Simulation summary

* Mn at the (11-24)[1-100] symmetric tilt grain boundary in hcp Ru, substituting on the most open Ru site, one solute atom per 0.65 nm²: r2SCAN (remark: this method missed its lab check) solute segregation energy, referenced to a substitutional site in bulk Ru (negative values favour segregation) -0.40 eV
* Cl at the Ru(0001)/O-terminated α-quartz SiO2(0001) coincidence interface, 1 solute per 0.82 nm², 13:4 surface unit cell match, twist angle 13.9°, SiO2 strain -0.9% and -0.9%: PBEsol (remark: not checked against measurements; an idealized interface, with no sites tried inside the SiO2; a lower, rearranged form isn't counted; may depend strongly on the coverage) min E_seg vs. substitutional solute in bulk Ru (E_seg < 0: segregation favored) -3.60 eV